We ran MACE-MPA-0 (machine-learned potential) on RuMgAs in P4/nmm and found that its enthalpy of formation is -0.44 eV/atom.
When BaPt2Li4 in I4/mmm is calculated with PBEsol, the min. optical phonon freq. at Γ (imag. as negative) is 35.21 cm⁻¹.
When Hg₃CaF₈ in Pm3̄m is calculated with B3PW91, the calculated VBM–CBM gap is 3.90 eV.
When IrB (iridium monoboride) in Pnma is calculated with HSE06, the density of states within about 0.2 eV of the Fermi energy is 0.066 states/eV per atom and the relative total energy (P4/nmm phase taken as zero) is -48.67 meV atom⁻¹.